Simulation summary

## Y₅CN₄ [R3̄m, rhombohedral], (112̄0) face, 3.4 Å film
DFT-PBEsol results
density of states within about 0.2 eV of the Fermi level: 0.243 states/eV per atom